Calculated properties

Q: What does r2SCAN give for Pt2Pd5Fe2(001) surface (space group C2/m)?
A: The surface energy is 1.31 J/m2.

Task: estimate the r2SCAN+rVV10, against HSE06's band edges result for the Li_Be defect in Be2ZnMgSe4 (space group Pc).
Answer: defect's acceptor level, above the valence-band top 0.47 eV, defect's deepest level, from the nearer band edge 0.47 eV, peak energy of the acceptor's emission 2.91 eV and defect's classical barrier to capture 5.80 eV

Task: estimate the r2SCAN result for PtTbGe (space group Pnma) (remark: 4f moments left out).
Answer: net magnetic moment 0.00 μB/atom

Q: What does r2SCAN+rVV10 give for ZnPd3F8 (space group Cmmm)?
A: The computed least direct gap is 1.86 eV.

Task: estimate the r2SCAN result for Sn3Ag2PtNa3 (space group Pnma).
Answer: net magnetic moment 0.00 μB/atom

Q: What does PBE0 give for AcLaNa2O2N2H2 (space group C2/m)?
A: The computed least direct gap is 4.07 eV, the density is 5.26 g/cm³ and the energy above competing phases is 44 meV/atom.

Q: What does PBEsol give for Cd3V14C7 (space group P-3m1)?
A: The mean surface energy of the equilibrium shape is 0.87 J/m², the share of the equilibrium shape on its main form of face is 80 %, the flatness of the equilibrium shape is 7.37, the elongation of the equilibrium shape is 1, the sphericity of the equilibrium shape is 0.51 and the formation energy of a 5 nm particle is -0.292 eV per atom.

Q: What does r2SCAN give for Pt3Fe13 (space group Amm2)?
A: The formation energy is -0.14 eV/atom.

Task: estimate the r2SCAN+rVV10 result for Sc3NaO5(100) surface (space group C2/m).
Answer: surface energy 0.87 J/m2

Task: estimate the r2SCAN result for Ga4NiN5 (space group P-4m2).
Answer: largest atomic moment 1.08 μB, magnetisation 0.00 T, size of the spin polarisation at Fermi level 0.00 % and lead of parallel spins over the best other order -92 meV per magnetic atom

Q: What does GW (G0W0@r2SCAN) give for Mo4K5SbO16 (space group P-1) (start: r²SCAN)?
A: The computed band gap is 5.65 eV.

Q: What does the study of doping limits (r2SCAN, against HSE06's band edges) give for brownmillerite In2Sr2O5 (space group Ima2)?
A: The p-type doping limit above the valence-band top is 0.20 eV and the n-type doping limit below the conduction-band bottom is -0.47 eV.

Q: What does HSE06 give for Hg2MgTe3 (space group Cc)?
A: The complexity factor of the holes in HSE06 is 1.6, the hole mass in HSE06, in the lightest direction is 0.50 mₑ, the hole mass in HSE06, in the heaviest direction is 0.55 mₑ, the least vertical distance from the holes' band to the next, near its edge, in HSE06 is 0.01 eV, the assured complexity factor of the holes in HSE06 is 1.6 and the assured density-of-states mass of the holes in HSE06 is 0.73 mₑ.

Q: What does RPA, on RPBE's structures give for TiHfN(100) surface (space group Cmmm)?
A: The adsorption energy of CO in the RPA is -2.05 eV.

Task: estimate the r2SCAN result for NbW (space group Pm-3m).
Answer: net magnetic moment 0.00 μB/atom

Task: estimate the HSE06 result for Na3GeTeSe2 (space group P21/c).
Answer: computed least direct gap 2.61 eV and computed band gap with spin-orbit coupling 2.46 eV

Q: What does r2SCAN+U, at the ground state's structure give for AlLuCaO4 (space group Pnma) (site: Lu)?
A: The estimated depth of Ce³⁺'s 5d level below the conduction band is 0.06 eV.

Task: estimate the PBEsol result for a neutral C vacancy in HfVAlC (space group P63mc).
Answer: change of the net moment by a vacancy 0.00 μB

Q: What does r2SCAN give for V9S11 (space group C2/m)?
A: The volume is 17.9 Å³/atom.

In the lab, MgS (Fm-3m) shows a formation enthalpy of -346 kJ/mol, or -1.793 eV/atom (298.15 K).
Task: estimate the r2SCAN result for magnesium sulfide (space group Pnma).
Answer: formation energy -1.62 eV/atom

Task: estimate the HSE06+D3 result for Mo2Al3Bi3Se13 (space group P312) (spin-unpolarized).
Answer: volume 22.8 Å³/atom

Task: estimate the r2SCAN+rVV10 result for YSbO3 (space group R-3).
Answer: density 4.81 g/cm³, energy above competing phases 171 meV/atom and cohesive energy 5.74 eV/atom

Task: estimate the r2SCAN result for the (21-32) surface of BaPd5 (space group P6/mmm).
Answer: work function 3.81 eV

Task: estimate the HSE06 result for Sc2Hf3Ir3Cu2Sn2Sb3 (space group R3m).
Answer: computed least direct gap 1.30 eV